{"formula": "InAl2As3", "sg": "Cc", "case": "holes", "xc": "HSE06 + SOC", "(S²σ/τ)_max at room temperature [×10¹⁰ W/(m K² s)]": 9.0, "(S²σ/τ)_max at T = 600 K [×10¹⁰ W/(m K² s)]": 31, "(S²σ/τ)_max at T = 900 K [×10¹⁰ W/(m K² s)]": 57}